DFT results

According to r2SCAN with semicore states, an O atom (bonded to 3 Ga at 1.87 to 2.02 Å) in a-InGaO (In:Ga = 1:2) (defect-free, melt-quenched sample 6) (remark: such values missed their lab check; a learned potential made the glass) has a ¹⁷O NMR quadrupolar coupling parameter C_Q of 5.35 MHz.
According to r2SCAN with semicore states, an O atom (bonded to 2 Ga and 1 Zn at 1.81 to 1.96 Å) in amorphous Ga-Zn oxide (Ga:Zn = 5:1) (defect-free, quenched sample 5) (remark: such values missed their lab check; a learned potential made the glass) has a ¹⁷O NMR quadrupolar coupling parameter C_Q of 4.81 MHz.
According to LAK on r2SCAN geometries, an O atom (bonded to 2 Ga and 1 Zn at 1.82 to 1.94 Å) in amorphous In-Ga-Zn oxide (In:Ga:Zn = 1:4:1) (defect-free, quenched sample 6) (remark: such values missed their lab check; a learned potential made the glass) has a ¹⁷O NMR quadrupolar coupling parameter C_Q of 5.16 MHz.
According to DFT (r2SCAN), an O atom (bonded to 1 In and 3 Zn; 3.83 Å from the defect) at an O vacancy (charge +2; the missing O was bonded to 2 In and 2 Zn; nearest metals Zn at 2.0 Å, In at 2.4 Å, Zn at 2.6 Å, In at 2.9 Å and Zn at 3.3 Å) in a-InZnO (In:Zn = 1:5) (remark: such values missed their lab check; a learned potential made the glass) has a ¹⁷O NMR quadrupolar coupling parameter C_Q of -2.33 MHz and a η (EFG) of 0.76.
At the LAK on r2SCAN geometries level, an O atom (bonded to 1 In, 1 Ga and 1 Zn; 3.98 Å from the defect) at an O vacancy holding one H (charge -1; as H on metal; the missing O was bonded to 2 In, 1 Ga and 1 Zn; nearest metals Zn at 1.8 Å, Ga at 2.0 Å, In at 2.2 Å, In at 2.6 Å and In at 3.3 Å) in In-Ga-Zn oxide (amorphous, 3:2:1 metal atomic ratio) (remark: such values missed their lab check; a learned potential made the glass; it may ionize in a larger cell; metals trap two of the electrons, and in HSE06 such forms are almost never as stable as charge +1; includes a lasting rearrangement of the glass) shows a ¹⁷O NMR quadrupolar coupling parameter C_Q of 6.21 MHz.
According to HSE06 on r2SCAN geometries, an O atom (bonded to 1 In and 2 Ga; 2.55 Å from the defect) at an O vacancy with one H 2.2 Å away (charge -1; as H on metal; the missing O was bonded to 3 Ga; the metals nearest to the vacant site are Ga at 1.5 Å, Ga at 1.6 Å, Ga at 2.2 Å, In at 3.2 Å and Ga at 3.4 Å) in a-InGaO (In:Ga = 1:5) (remark: such values missed their lab check; a learned potential made the glass; metals trap two of the electrons, and in HSE06 such forms are almost never as stable as charge +1) has a ¹⁷O NMR quadrupolar coupling parameter C_Q of 5.05 MHz.
At the LAK on r2SCAN geometries level, an O atom (bonded to 4 Ga; 3.48 Å from the defect) at interstitial H (charge -1; as H on metal; nearest metals Ga at 1.6 Å, Ga at 2.8 Å, Ga at 2.9 Å, Ga at 3.0 Å and Ga at 3.2 Å) in a-Ga2O3 (remark: such values missed their lab check; a learned potential made the glass; usually not the lowest form at this charge; the sign means little, as η is near 1) shows a ¹⁷O NMR quadrupolar coupling parameter C_Q of 2.42 MHz.
According to LAK on r2SCAN geometries, an O atom (bonded to 1 In, 1 Ga and 1 Zn; 3.21 Å from the defect) at interstitial H (charge -1; as a hydroxyl; nearest metals In at 2.3 Å, Zn at 2.3 Å, Zn at 2.6 Å, In at 2.7 Å and In at 2.8 Å) in In-Ga-Zn oxide (amorphous, 3:1:1 metal atomic ratio) (remark: such values missed their lab check; a learned potential made the glass; it may ionize in a larger cell; metals trap two of the electrons, and in HSE06 such forms are almost never as stable as charge +1) has a ¹⁷O NMR quadrupolar coupling parameter C_Q of 4.68 MHz.
At the HSE06 on r2SCAN geometries level, an O atom (bonded to 2 In and 2 Zn; 3.75 Å from the defect) at interstitial H (charge -1; as a hydroxyl; nearest metals Zn at 2.4 Å, Zn at 2.4 Å, In at 2.6 Å, In at 2.7 Å and Zn at 2.7 Å) in a-InZnO (In:Zn = 1:2) (remark: such values missed their lab check; a learned potential made the glass; it may ionize in a larger cell; metals trap two of the electrons, and in HSE06 such forms are almost never as stable as charge +1; includes a lasting rearrangement of the glass) shows a ¹⁷O NMR quadrupolar coupling parameter C_Q of -1.74 MHz.
According to DFT (r2SCAN), an O atom (bonded to 1 Ga and 2 Zn; 3.15 Å from the defect) at an O vacancy (charge +2; the missing O was bonded to 2 Ga and 1 Zn; nearest metals Zn at 2.6 Å, Zn at 3.0 Å, Ga at 3.1 Å, Ga at 3.2 Å and Ga at 3.6 Å) in amorphous Ga-Zn oxide (Ga:Zn = 2:1) (remark: such values missed their lab check; a learned potential made the glass) has a ¹⁷O NMR quadrupolar coupling parameter C_Q of 5.83 MHz and a η (EFG) of 0.19.
According to LAK on r2SCAN geometries, an O atom (bonded to 2 In and 2 Zn; 3.33 Å from the defect) at interstitial H (charge +1; as a hydroxyl; nearest metals Zn at 2.4 Å, In at 2.6 Å, In at 2.8 Å, In at 2.8 Å and In at 3.4 Å) in amorphous In-Zn oxide (In:Zn = 2:1) (remark: such values missed their lab check; a learned potential made the glass; includes a lasting rearrangement of the glass) has a ¹⁷O NMR quadrupolar coupling parameter C_Q of 1.93 MHz.
According to HSE06 on r2SCAN geometries, an O atom (bonded to 2 In and 1 Ga; to 3 In and 1 Ga without the defect; 3.03 Å from the defect) at interstitial H (charge +1; as a hydroxyl; nearest metals Ga at 2.5 Å, In at 2.7 Å, In at 2.8 Å, Ga at 3.1 Å and In at 3.1 Å) in a-InGaO (In:Ga = 2:1) (remark: such values missed their lab check; a learned potential made the glass; includes a lasting rearrangement of the glass) has a ¹⁷O NMR quadrupolar coupling parameter C_Q of 5.19 MHz.
According to LAK on r2SCAN geometries, an O atom (bonded to 2 In and 2 Ga; 3.75 Å from the defect) at an O vacancy (charge +2; the missing O was bonded to 1 In and 3 Ga; nearest metals In at 2.0 Å, Ga at 2.3 Å, Ga at 2.3 Å, Ga at 2.6 Å and Ga at 3.4 Å) in In-Ga-Zn oxide (amorphous, 1:2:1 metal atomic ratio) (remark: such values missed their lab check; a learned potential made the glass; includes a lasting rearrangement of the glass) has a ¹⁷O NMR quadrupolar coupling parameter C_Q of 2.13 MHz.
At the LAK on r2SCAN geometries level, an O atom (bonded to 4 In; 3.43 Å from the defect) at an O vacancy with one H 3.2 Å away (charge -1; as H on metal; the missing O was bonded to 2 In, 1 Ga and 1 Zn; the metals nearest to the vacant site are Ga at 1.5 Å, In at 1.9 Å, In at 2.1 Å, Ga at 3.7 Å and In at 3.8 Å) in In-Ga-Zn oxide (amorphous, 4:1:1 metal atomic ratio) (remark: such values missed their lab check; a learned potential made the glass; it may ionize in a larger cell; metals trap two of the electrons, and in HSE06 such forms are almost never as stable as charge +1; includes a lasting rearrangement of the glass) shows a ¹⁷O NMR quadrupolar coupling parameter C_Q of -2.39 MHz.
According to r2SCAN with semicore states, an O atom (bonded to 2 In and 2 Ga at 1.90 to 2.20 Å) in a-InGaO (In:Ga = 1:1) (defect-free, melt-quenched sample 6) (remark: such values missed their lab check; a learned potential made the glass; the sign means little, as η is near 1) has a ¹⁷O NMR quadrupolar coupling parameter C_Q of 1.56 MHz.
According to HSE06 on r2SCAN geometries, an O atom (bonded to 3 In and 1 Ga; 2.69 Å from the defect) at an O vacancy holding two H (charge +2; as one H on metal and a hydroxyl; the missing O was bonded to 3 In and 1 Ga; nearest metals In at 2.1 Å, Ga at 2.2 Å, In at 2.2 Å, In at 2.5 Å and In at 3.4 Å) in amorphous In-Ga oxide (In:Ga = 3:1) (remark: such values missed their lab check; a learned potential made the glass) has a ¹⁷O NMR quadrupolar coupling parameter C_Q of 1.93 MHz.
According to LAK on r2SCAN geometries, an O atom (bonded to 2 Ga and 1 Zn; 3.57 Å from the defect) at interstitial H (charge -1; as a hydroxyl; nearest metals Zn at 2.2 Å, Zn at 2.3 Å, Ga at 2.4 Å, Ga at 2.5 Å and Zn at 2.6 Å) in amorphous Ga-Zn oxide (Ga:Zn = 1:1) (remark: such values missed their lab check; a learned potential made the glass; metals trap two of the electrons; includes a lasting rearrangement of the glass) has a ¹⁷O NMR quadrupolar coupling parameter C_Q of 5.23 MHz.
At the HSE06 on r2SCAN geometries level, an O atom (bonded to 2 In and 1 Ga; 2.32 Å from the defect) at interstitial H (charge +1; as a hydroxyl; nearest metals Ga at 2.4 Å, Zn at 2.6 Å, In at 2.7 Å, Ga at 3.2 Å and Zn at 3.3 Å) in InGaZnO4 in a low-density amorphous state at 4.75 g/cm³ (remark: such values missed their lab check; a learned potential made the glass; includes a lasting rearrangement of the glass) shows a ¹⁷O NMR quadrupolar coupling parameter C_Q of 4.38 MHz.
At the LAK on r2SCAN geometries level, an O atom (bonded to 3 In and 1 Zn; 3.13 Å from the defect) at an O vacancy (charge 0; the missing O was bonded to 3 In; nearest metals In at 1.8 Å, In at 2.0 Å, In at 2.5 Å, Zn at 3.4 Å and Ga at 3.5 Å) in In-Ga-Zn oxide (amorphous, 2:3:1 metal atomic ratio) (remark: such values missed their lab check; a learned potential made the glass) shows a ¹⁷O NMR quadrupolar coupling parameter C_Q of 1.26 MHz.
According to LAK on r2SCAN geometries, an O atom (bonded to 3 In at 2.02 to 2.07 Å) in a-InZnO (In:Zn = 5:1) (defect-free, melt-quenched sample 3) (remark: such values missed their lab check; a learned potential made the glass) has a ¹⁷O NMR quadrupolar coupling parameter C_Q of 4.32 MHz.
According to HSE06 on r2SCAN geometries, an O atom (bonded to 3 Zn; 3.05 Å from the defect) at an O vacancy holding two H (charge +2; as one H on metal and a hydroxyl; the missing O was bonded to 1 Ga and 3 Zn; nearest metals Zn at 1.7 Å, Zn at 2.0 Å, Zn at 2.9 Å, Ga at 3.0 Å and Zn at 3.1 Å) in a-GaZnO (Ga:Zn = 1:2) (remark: such values missed their lab check; a learned potential made the glass; includes a lasting rearrangement of the glass; the sign means little, as η is near 1) has a ¹⁷O NMR quadrupolar coupling parameter C_Q of 4.25 MHz.
According to r2SCAN with semicore states, an O atom (bonded to 1 In, 1 Ga and 1 Zn at 1.83 to 2.10 Å) in In-Ga-Zn oxide (amorphous, 2:1:2 metal atomic ratio) (defect-free, melt-quenched sample 7) (remark: such values missed their lab check; a learned potential made the glass) has a ¹⁷O NMR quadrupolar coupling parameter C_Q of 5.44 MHz.